Computed values

DFT (r2SCAN) run on Zr6CoIn2 (P-62m) (remark: the magnetic order is undecided) finished: net moment = 0.2 μB per atom